DFT results

W replacing Si at the (011) twin boundary in C54-phase TiSi₂ (one impurity atom per 1.13 nm², a being the shortest cell edge and c the longest) was studied in DFT (r2SCAN) (remark: not checked against measurements), where its lowest segregation energy, referenced to a substitutional site in bulk TiSi₂ (negative values favour segregation) equals -0.32 eV.